MgZnO2 [I41/amd], -0.8% uniaxial strain along [001] by MGGAC → computed energy band gap 2.93 eV [expt.: Mg0.5Zn0.5O (alloy): band gap 4.5 eV (film)]
V3MoS5Se3 [P3m1] by HISS → computed energy band gap 0.00 eV
NaNbO2 [R3m] by LMBJ → computed energy band gap 2.04 eV
Ba2CuP2Pd [Amm2] by PBEsol → computed energy band gap 0.00 eV
Ta7Ir [Pm-3] by r2SCAN → computed energy band gap 0.00 eV
sulphur [C2221], biaxially strained by -1.5% in the (001) plane by DD-RSH-CAM → computed energy band gap 3.38 eV [expt.: unstrained S (Fddd): band gap 2.5 eV]
ScGa2AlN4 [I-4] by HSE06 → computed energy band gap 4.23 eV
LiPtSnY [F-43m] by sX-LDA → computed energy band gap 0.33 eV
Ag2AsO8PSr2 [Amm2] by SOGGA11 → computed energy band gap 2.37 eV
ordered Ga0.75Al0.25P0.25As0.75 [R3m], P = 2 GPa by LAK → computed energy band gap 1.93 eV
MoPt2 [I4/mmm], fixed TaPt2 cell by GAM → computed energy band gap 0.00 eV
Cu2FePd3 [P4/mmm] by PBEsol+DMFT → computed energy band gap 0.00 eV
ordered Hf0.5Ti0.5SnC2 [P3m1], -3% biaxial (11-20) strain at constant perpendicular cell length by HSE06 → computed energy band gap 1.81 eV
Cd2HgTe3 [Pmn21] by GW (G0W0@r2SCAN) → computed energy band gap 0.76 eV
BaS4W [I41/a] by HSE06 → computed energy band gap 2.31 eV
AuPSr2 [R-3m] by M06-SX → computed energy band gap 0.96 eV